We ran r2SCAN+U on CoP2O7 in P21/c and found that its E_VBM − E_VBM(opposite spin) is 0.13 eV and its absolute difference between majority- and minority-spin CBM energies is 0.08 eV.
We ran r2SCAN+U+rVV10 on C14H26CoO20S2 in P-1 and found that its E_VBM − E_VBM(opposite spin) is 0.00 eV and its absolute difference between majority- and minority-spin CBM energies is 0.00 eV.
When NiB12H12 in C2/c is calculated with r2SCAN+rVV10, the E_VBM − E_VBM(opposite spin) is 0.26 eV and the absolute difference between majority- and minority-spin CBM energies is 3.70 eV.
We ran r2SCAN+rVV10 on C13H13CuN3O3 in P21 and found that its E_VBM − E_VBM(opposite spin) is 0.04 eV and its absolute difference between majority- and minority-spin CBM energies is 1.27 eV.
We ran r2SCAN+rVV10 on C5H10CuO6 in P21 and found that its E_VBM − E_VBM(opposite spin) is 0.22 eV and its absolute difference between majority- and minority-spin CBM energies is 2.38 eV.
When EuMg(CO3)2 in R-3 is calculated with DFT (r2SCAN), the E_VBM − E_VBM(opposite spin) is 4.52 eV and the absolute difference between majority- and minority-spin CBM energies is 0.14 eV.
When Tl3CuBr9 in Cc is calculated with r2SCAN+U+rVV10, the E_VBM − E_VBM(opposite spin) is 0.03 eV and the absolute difference between majority- and minority-spin CBM energies is 0.64 eV.
When MnTiV2O6 in P1 is calculated with r2SCAN+U, the E_VBM − E_VBM(opposite spin) is 0.68 eV and the absolute difference between majority- and minority-spin CBM energies is 0.60 eV.